{"formula": "HfMoZrSnSe8", "sg": "P-1", "xc": "optB88-vdW", "remark": "doubtful: it includes the strain energy of another functional's geometry", "mixing enthalpy with respect to C2/m HfMoSn2Se8 and C2/m HfMoZr2Se8 [meV per atom]": 6.606}